When a Zn atom (bonded to 4 O at 1.92 to 2.03 Å) in amorphous Ga-Zn oxide (Ga:Zn = 1:1) (defect-free, quenched sample 6) is calculated with r2SCAN with semicore states (remark: such values missed their lab check; a learned potential made the glass), the ⁶⁷Zn quadrupolar coupling constant C_Q is 26.1 MHz.
When the gas-phase ligand-exchange reaction Sn(CH3)Cl + Al(CH3)3 → Sn(CH3)2 + Al(CH3)2Cl is calculated with collision-limit rate theory on ωB97M-V//ωB97X-D3(BJ) (remark: not checked against measurements; no saddle was found, and the real rate may be far lower), the decadic logarithm of an upper limit on the probability that a collision results in reaction at 300 °C in the high-pressure limit is -0.1 and the decadic logarithm of an upper limit on the probability that a collision results in reaction at 400 °C in the high-pressure limit is -0.1.
We ran HSE06 on r2SCAN+rVV10 geometries on polar o-HfO2 with 6.25% of the cations replaced by Er and 1.56% of the O sites left vacant as compensation ((111) layer under equibiaxial strain of 0%, one Hf30Er2O63 special quasi-random cell, domain-wall-free switching through Pbcm with oxygen displaced across the cation layers) (remark: not checked against measurements) and found that its switching barrier Eb is 191.7 meV per formula unit.
We ran r2SCAN+rVV10 on the reaction ZrH4* → Zr vacancy + ZrH4(g) at a top Zr atom (originally bonded to 6 F; already out on the surface, 6.4 Å from its lattice site) on fluorinated monoclinic ZrO2(-111), with 18.0 F per nm² (in a rebuilt form of the surface, 1.33 nm² cell) (remark: not checked against measurements; includes a rearrangement of the surface; the surface has many rebuilt forms, and lower ones may exist; the surface is metastable, as it has a lower form) and found that its E_des of the etch product is 4.32 eV.
We ran ωB97X-D3(BJ) on gaseous GeF(hmds) (name: (bis(trimethylsilyl)amido)fluorogermanium) and found that its Hirshfeld atomic charge of Ge is 0.39 e, its Hirshfeld atomic charge of F is -0.25 e and its net Hirshfeld charge on the bis(trimethylsilyl)amide (HMDS) ligand is -0.14 e.
When Be on Al's site in wurtzite AlN (P63mc) is calculated with DD-RSH-CAM, the distance between Be and its nearest neighbor N in the +1 charge state is 1.66 Å and the off-center distance of the Be dopant, charge state +1 is 0.53 Å.
We ran PBEsol on HSE06 geometries on zinc replacing gallium paired with nitrogen replacing oxygen (Zn_Ga–N_O) in beta-gallium(III) oxide (charge +3, spin 1/2, on the Ga site with 4 O at a mean 1.84 Å and the O site with 3 Ga at a mean 1.91 Å, about Cs symmetry, nucleus: Ga with 6 O at 1.86 to 2.25 Å, 2.62 Å from the atom with the most spin) (remark: the sign means little, as η is near 1) and found that its ⁶⁹Ga quadrupole coupling constant is -33.2 MHz.
We ran HSE06 ΔSCF on r2SCAN geometries on a Zn atom (neighbours O at 1.92, 1.96, 2.06, 2.23 and 2.23 Å; nearest metal Ga at 2.92 Å) in amorphous In-Ga-Zn oxide (In:Ga:Zn = 3:1:1) (defect-free, quenched sample 7) (remark: not checked against measurements; a learned potential made the glass) and found that its Zn 2p core-level shift (CLS) from the mean Zn binding energy in the pristine film is 0.33 eV.
When the oxidative addition reaction Mo(C6H6)(CO)2 + H2O → MoH(C6H6)(OH)(CO)2 in the gas phase is calculated with transition-state theory with Eckart tunneling on ωB97M-V//ωB97X-D3(BJ) (remark: this method missed its lab check on rates; may be far slower at low pressure), the common logarithm of the high-pressure limiting rate coefficient in cm³ molecule⁻¹ s⁻¹ at 100 °C is -19.2, the common logarithm of the high-pressure limiting rate coefficient in cm³ molecule⁻¹ s⁻¹ at 200 °C is -18.0, the common logarithm of the high-pressure limiting rate coefficient in cm³ molecule⁻¹ s⁻¹ at 300 °C is -17.1 and the common logarithm of the high-pressure limiting rate coefficient in cm³ molecule⁻¹ s⁻¹ at 400 °C is -16.4.
We ran r2SCAN meta-GGA on Gd on Li's site in ferroelectric LiNbO3 (R3c) (remark: this charge state isn't settled) and found that its distance between Gd and its nearest neighbor O in the +1 charge state is 2.17 Å and its off-center distance of the Gd dopant, charge state +1 is 0.43 Å.
We ran G0W0@ωB97X-D3(BJ)//ωB97X-D3(BJ) on gaseous SiCl2(NH3) (name: amminedichlorosilicon) and found that its electron binding energy of occupied level 1, numbered downward from the highest with degenerate levels taken together is 8.7 eV, its electron binding energy of occupied level 2, numbered downward from the highest with degenerate levels taken together is 10.9 eV, its electron binding energy of occupied level 3, numbered downward from the highest with degenerate levels taken together is 11.4 eV, its electron binding energy of occupied level 4, numbered downward from the highest with degenerate levels taken together is 11.5 eV, its electron binding energy of occupied level 5, numbered downward from the highest with degenerate levels taken together is 12.2 eV and its electron binding energy of occupied level 6, numbered downward from the highest with degenerate levels taken together is 13.0 eV.
When the reaction HF(g) → F(surface) + 1/2 H2(g) on initially clean Au(111) after adsorption of 27.5 F atoms per nm² (0.87 nm² surface cell) is calculated with r2SCAN+rVV10 (remark: this method missed its lab check; a rebuilt layer, which a real surface needn't reach), the integral reaction energy at this coverage, averaged from zero coverage is 1.12 eV.
We ran PBEsol on HSE06 geometries on magnesium replacing aluminum paired with fluorine replacing oxygen (Mg_Al–F_O) in theta-aluminum oxide (charge -1, spin 1/2, on the O site with 3 Al at a mean 1.83 Å and the Al site with 6 O at a mean 1.93 Å, about C1 symmetry, nucleus: Al with 6 O at 1.78 to 2.04 Å, 3.23 Å from the atom with the most spin) (remark: this charge is never the stable one; the isotropic part lacks core polarization) and found that its a_iso(²⁷Al) is 84.1 MHz and its axial part b of the aluminum-27 hyperfine interaction (A∥ = A_iso + 2b) is 2.10 MHz.
When C migration by the interstitial mechanism in ZrB2 (P6/mmm) (on the way C takes a site of B and pushes that atom out, in the fastest direction, within the (001) plane, under 1 bar each of CH4 and H2, as if the solution stayed dilute and no compound formed) is calculated with PBEsol + harmonic transition-state theory on rescaled r2SCAN geometries and vibrations (remark: not checked against measurements), the log10 P (permeability in atoms/m/s, T = 100 °C) is -62.5, the log10 P (permeability in atoms/m/s, T = 400 °C) is -22.2 and the log10 P (permeability in atoms/m/s, T = 800 °C) is -3.2.
When one additional F atom incorporated in an amorphous Ru80P20 matrix (mean across supercells, quantum tunneling not included) is calculated with PBEsol + harmonic transition-state theory on rescaled r2SCAN geometries and vibrations (remark: not checked against measurements; a most stable site has a host atom moved to another place, and a lower one may have been missed; leaves out a cell with no converged saddle; for H in metallic glasses such barriers are mostly above the measured ones; a learned potential made the glass; may be off by several orders of magnitude), the log10 of the diffusion coefficient in m²/s at 25 °C is -41.1, the log10 of the diffusion coefficient in m²/s at 100 °C is -34.3 and the log10 of the diffusion coefficient in m²/s at 400 °C is -22.2.
When Sn on Ga's site next to interstitial H in wurtzite GaN (P63mc) (net spin 0 μB at charge +2 and 1 μB at charge +1, in a metastable form at charge +2) is calculated with r2SCAN meta-GGA (remark: one charge is never the lowest (negative U); the pair isn't bound at some charges; one vibration describes it poorly; from an extrapolated curve; such barriers missed their lab check, and real ones can be far lower), the classical electron capture barrier at charge +2 from the configuration coordinate diagram is 0.33 eV, the electron capture barrier from Marcus theory (initial charge state +2) is 0.11 eV and the Marcus hole-capture barrier, q = +1 is 0.01 eV.